Computed values

## Mo (Im-3m), randomly placed interstitial B atoms, 12.0 per 100 lattice sites
DFT-PBEsol results
shortest B–B distance: 1.75 Å
d_min(B–Mo): 1.99 Å
shortest Mo–Mo distance: 2.39 Å

## Ta (Im-3m), B atoms dispersed at random in the lattice interstices, 12.0 defects per 100 lattice sites
DFT-PBEsol results
shortest B–B distance: 2.94 Å
d_min(B–Ta): 2.06 Å
shortest Ta–Ta distance: 2.57 Å

## Rh80B20 with an amorphous structure, quenched from the melt
DFT-PBEsol results
remark: a learned potential made the glass
shortest B–B distance: 1.91 Å
closest B···Rh contact: 2.01 Å
shortest Rh–Rh distance: 2.42 Å

## W (Im-3m), B atoms dispersed at random in the lattice interstices, 12.0 defects per 100 lattice sites
DFT-PBEsol results
shortest B–B distance: 1.75 Å
d_min(B–W): 1.96 Å
shortest W–W distance: 2.49 Å

## Ru (P63/mmc), B atoms dispersed at random in the lattice interstices, 12.0 defects per 100 lattice sites
DFT-PBEsol results
shortest B–B distance: 1.92 Å
d_min(B–Ru): 1.98 Å
shortest Ru–Ru distance: 2.44 Å